PBE0@PBE gives a ZrO2(100) slab [P42/nmc, no. 137] (7.2 Å thick layer) a computed E_gap of 6.07 eV. In experiments on bulk ZrO2 (tetragonal, P42/nmc), the band gap is 5.8 eV.
r²SCAN gives BC8 Ge a N(E) within ~0.2 eV of EF of 0.131 states/eV per atom.